DFT results

SrCu<sub>3</sub> (C2/m, monoclinic), strontium-site calcium (20-fold site), 1 in every 9 substituted
functional: r²SCAN
unit-cell parameter a: 9.193 Å
unit cell dimension b: 5.308 Å
lattice constant c: 8.993 Å
average of the 20 shortest interatomic distances from the doping site: 3.236 Å
relative change in volume per atom: -1.074 %

MnCu2O5 (C2/m)
functional: r²SCAN
unit-cell parameter a: 9.250 Å
unit cell dimension b: 6.444 Å
lattice constant c: 8.169 Å

anti-ThCr2Si2-type La<sub>2</sub>BiO<sub>2</sub>, bismuth-site rhodium, 1 in every 5 substituted
functional: r²SCAN
unit-cell parameter a: 4.090 Å
lattice constant c: 14.21 Å
average of the 20 shortest interatomic distances from the doping site: 4.036 Å
relative change in volume per atom: 0.476 %

Mg<sub>2</sub>IrCu<sub>3</sub> (R-3m, rhombohedral)
functional: r²SCAN
unit-cell parameter a: 4.820 Å
lattice constant c: 12.95 Å

AuCu<sub>2</sub>Zn (I4/mmm, tetragonal)
functional: r²SCAN
unit-cell parameter a: 3.787 Å
lattice constant c: 7.559 Å
ρ: 11.93 g/cm³
avg. NN distance r<sub>NN</sub>: 2.675 Å
minimum distance between any two atoms: 2.675 Å

Sn<sub>2</sub>SSe<sub>2</sub>Te (C2/m, monoclinic), tellurium-site antimony, 1 in every 4 substituted
functional: r²SCAN
unit-cell parameter a: 13.01 Å
unit cell dimension b: 7.848 Å
lattice constant c: 7.750 Å
average of the 3 shortest interatomic distances from the doping site: 2.898 Å
relative change in volume per atom: -0.124 %

Fe<sub>6</sub>CoNi<sub>5</sub> (P4/mmm, tetragonal)
functional: PBEsol
unit-cell parameter a: 3.502 Å
lattice constant c: 10.53 Å

HfAsO4F (C2/m)
functional: HSE06
unit-cell parameter a: 8.819 Å
unit cell dimension b: 6.673 Å
lattice constant c: 6.429 Å

Ba<sub>2</sub>CuPoO<sub>6</sub> (Fm-3m, cubic)
functional: r²SCAN
unit-cell parameter a: 8.260 Å

Sc4RhPd3 (P4/mmm)
functional: r²SCAN
unit-cell parameter a: 3.233 Å
lattice constant c: 13.42 Å

AuTlS<sub>2</sub> (P4/mbm, tetragonal), gold-site nickel, 1 in every 8 substituted
functional: r²SCAN
unit-cell parameter a: 7.524 Å
lattice constant c: 3.474 Å
average of the 4 shortest interatomic distances from the doping site: 2.195 Å
relative change in volume per atom: -2.459 %

CoPt<sub>2</sub>Ge<sub>4</sub> (C2/m, monoclinic)
functional: r²SCAN
unit-cell parameter a: 11.99 Å
unit cell dimension b: 3.385 Å
lattice constant c: 6.193 Å
ρ: 10.98 g/cm³
avg. NN distance r<sub>NN</sub>: 2.428 Å
interaxial angle β in the conventional cell: 117.2 degrees